With ωB97X-D3(BJ), we obtain for gaseous SnMe3(NiPr2) (name: (diisopropylamido)trimethyltin) a Hirshfeld charge on the Sn atom of 0.54 e, a Hirshfeld charge on each methyl ligand of -0.13 e and a Hirshfeld charge on the diisopropylamido ligand of -0.16 e.